DFT results

Formula  Symmetry  Case  Method  Remark  Result
tetragonal SrCuSCl  P4/nmm  -  HSE06  -  calculated minimum direct band gap 2.276 eV
CoPtAl2  P21  +1.5% uniaxial strain along [100]  PBEsol  -  lattice parameter a 4.785 angstrom; lattice parameter b 4.728 angstrom; lattice constant c 4.703 angstrom; ρ 9.612 g/cm3; mean nearest-neighbour distance 2.434 angstrom; minimum first-shell distance around Co 2.412 angstrom
tetragonal Ta2V2HfCr7Mo4  I-42m  -  PBEsol  -  density of states within about 0.4 eV of the Fermi energy 0.771 states/eV per atom
PbNbNO2  P4/mmm  -  CHGNet 0.3.0 (machine-learned potential)  -  lowest ω_opt(Γ) (< 0 if imaginary) -397.9 cm-1
tetragonal GeIn2Te4  I-4  -  PBEsol  -  cell volume per atom 35 Å³/atom
MoMnIrGe  F-43m  +2% uniaxial strain along [001], other dimensions held  SevenNet-l3i5 (machine-learned potential)  -  E(ε) − E(0) 3.510 meV atom⁻¹; tension-positive uniaxial stress 3.770 GPa
Sr6N2BiSb  Fm-3m  -  WC  -  calculated minimum direct band gap 0.289 eV
PtCoNi  P3m1  -  AM05  doubtful: it includes the strain energy of another functional's geometry  formation energy from the elements 0.1 eV per atom